Simulation summary

hybrid DFT (HSE06) run on Al₂ZnTe₄ (#111) finished: calculated min. direct gap = 2.313 eV
AM05 run on In₂LaRbBr₆ (#146) finished: calculated min. direct gap = 2.862 eV
revM11 run on GaCdSbSe (#160) finished: calculated min. direct gap = 4.977 eV
DFT (r2SCAN) run on rhombohedral BaTiO3 (R3m), +1.6% biaxial strain in the (0001) plane finished: calculated min. direct gap = 3.399 eV; vs experimental value: unstrained BaTiO3 (tetragonal, P4mm): smallest direct gap = 3.13 eV (single crystal, 298 K, from k^2 extrapolation, optical absorption edge)